[ωB97X-D3(BJ)] gaseous Mg(OH)(acac)⁻, doublet, anion of: (acetylacetonato)(hydroxo)magnesium: Hirshfeld charge on the Mg atom = 0.59 e, Hirshfeld charge on the hydroxo ligand = -0.46 e, Hirshfeld charge on the acetylacetonato ligand = -1.13 e, Hirshfeld spin population on the Mg atom = 0.02, Hirshfeld spin population on the hydroxo ligand = 0.00, Hirshfeld spin population on the acetylacetonato ligand = 0.98